- PtSbZn (space group F4̄3m): DFT-r2SCAN volume 19.8 Å³/atom
- IrO₆Y₂ (space group P2₁/c): r²SCAN+rVV10 density 6.79 g/cm³, energy above competing phases 40 meV/atom, cohesive energy 6.22 eV/atom
- 2H-AgInO2 (space group P63/mmc), (10-10) surface: DFT-r2SCAN ionization potential 5.66 eV
- BeGa₂Te₄ (space group I4̄): r²SCAN+rVV10 density 5.52 g/cm³, energy above competing phases -8 meV/atom, cohesive energy 3.26 eV/atom
- Cu₃Ni₄O₄₈SnV₁₆ (space group C2): DFT-HSE06 density 3.63 g/cm³, energy above competing phases 25 meV/atom
- Fe₅GeNi₆ (space group Immm): DFT-r2SCAN density 8.62 g/cm³, energy above competing phases 21 meV/atom, cohesive energy 4.70 eV/atom, states at Fermi level 0.52 per eV per atom
- LaNdTe₃ (space group Pnma): DFT-HSE06 (remark: 4f levels left out) computed band gap 0.61 eV
- TbCu4Al8 (space group I4/mmm): DFT-r2SCAN bulk modulus 114 GPa
- CuSn₂ (space group Fm3̄m): DFT-PBEsol volume 21.7 Å³/atom
- Ta4GaC3 (space group P63/mmc), (20-23) surface: DFT-r2SCAN surface energy 2.45 J/m2
- AgGa₂NaO₄ (space group I4̄): DFT-r2SCAN volume 13.2 Å³/atom
- Ba₂GeS₁₀Sb₄ (space group P4₂/mbc): r²SCAN+rVV10 shear modulus 19 GPa, Young's modulus 45 GPa